{"formula": "CsSc12Si2Te12", "sg": "P-3m1, trigonal", "xc": "r²SCAN+rVV10", "crystallographic density Dx [g/cm^3]": 5.40, "energy above the convex hull of competing phases [meV/atom]": 59, "cohesive energy (E_coh) [eV atom⁻¹]": 4.66, "Fermi-level density of states [per eV per atom]": 0.46}
{"formula": "Mn3Ta8S16(001) slab", "sg": "Pmna, orthorhombic", "xc": "r²SCAN+rVV10", "electron work function [eV]": 4.12}
{"formula": "Ba6RuTe2(111) slab", "sg": "Fm-3m, cubic", "xc": "r²SCAN+rVV10", "surface energy γ [J m-2]": 0.31}
{"formula": "BaNi5Ga3", "sg": "P-6m2", "xc": "r2SCAN", "net magnetization [Bohr magnetons per atom]": 0.00}
{"formula": "Mg3Mo7O24", "sg": "P2_1, monoclinic", "xc": "r²SCAN+U", "calculated direct band gap [eV]": 1.20}
{"formula": "HfW2Mo9N6", "sg": "Imm2", "xc": "r2SCAN", "atomic volume [Å³ per atom]": 12.2}
{"formula": "ordered ZnBe4Se3.5S1.5", "sg": "P2, monoclinic", "xc": "r²SCAN+rVV10, without spin-orbit coupling, over all directions", "electron effective mass m* [mₑ]": 0.38}
{"formula": "InGa5(OH)6F12", "sg": "P-1, triclinic", "case": "spin-restricted", "xc": "r2SCAN", "calculated direct band gap [eV]": 4.48}
{"formula": "CaAcGe3", "sg": "Cmcm, orthorhombic", "xc": "r2SCAN", "atomic volume [Å³ per atom]": 25.7}
{"formula": "La2Si(312) slab", "sg": "I4/mcm, tetragonal", "xc": "r2SCAN", "electron work function [eV]": 2.51}
{"formula": "Te2Se", "sg": "P-3m1, trigonal", "xc": "r2SCAN", "net magnetization [Bohr magnetons per atom]": 0.00}
{"formula": "V2W3MoO17", "sg": "P-1, triclinic", "xc": "r2SCAN", "area fraction of the dominant facet family in the Wulff shape [%]": 40, "equilibrium morphology flatness": 1.33}
{"formula": "Rb2ZnTe2", "sg": "P4_2/mcm, tetragonal", "xc": "r²SCAN+rVV10", "formation energy from the elements [eV atom⁻¹]": -1.00}
{"formula": "Zn3MoN4", "sg": "P6_3mc, hexagonal", "xc": "HSE06", "calculated energy gap [eV]": 3.65}
{"formula": "La2(CO3)3", "sg": "R-3c, rhombohedral", "xc": "HSE06", "atomic volume [Å³ per atom]": 18.6}
{"formula": "Zr10Ni4Pt6In6Sb3Te", "sg": "P1, triclinic", "xc": "r2SCAN", "atomic volume [Å³ per atom]": 20.7}
{"formula": "LiThCu4", "sg": "F-43m, cubic", "xc": "r2SCAN", "atomic volume [Å³ per atom]": 15.6}
{"formula": "SrIn2Se4", "sg": "Pnma, orthorhombic", "xc": "r²SCAN+rVV10", "crystallographic density Dx [g/cm^3]": 5.88, "energy above the convex hull of competing phases [meV/atom]": 22, "cohesive energy (E_coh) [eV atom⁻¹]": 3.76}
{"formula": "NaPd3", "sg": "P6_3/mmc, hexagonal", "xc": "r2SCAN", "crystallographic density Dx [g/cm^3]": 9.05, "energy above the convex hull of competing phases [meV/atom]": 131, "cohesive energy (E_coh) [eV atom⁻¹]": 3.34, "Fermi-level density of states [per eV per atom]": 0.98}
{"formula": "Cd6SnSe4S4(100) slab", "sg": "P-42m, tetragonal", "xc": "r²SCAN+rVV10", "surface energy γ [J m-2]": 0.61}
{"formula": "Hf6Zr8Pd7", "sg": "I4/mmm, tetragonal", "xc": "PBEsol", "formation energy from the elements [eV atom⁻¹]": -0.47}
{"formula": "Mg11BeSnSi11As24", "sg": "P1", "xc": "r²SCANh", "crystallographic density Dx [g/cm^3]": 3.73, "energy above the convex hull of competing phases [meV/atom]": 14}
{"formula": "CeTh7O16", "sg": "C2/m, monoclinic", "xc": "r2SCAN", "ε∞": 4.82, "lowest zone-centre optical mode frequency [1/cm]": 72, "highest Γ-point phonon frequency including LO–TO splitting [1/cm]": 590}
{"formula": "MgV2Si4O10(OH)F", "sg": "P1, triclinic", "xc": "r²SCAN+U", "largest local moment [Bohr magnetons]": 2.22, "Js [T]": 0.00, "E(lowest non-FM order) − E(FM) [meV per magnetic atom]": -112}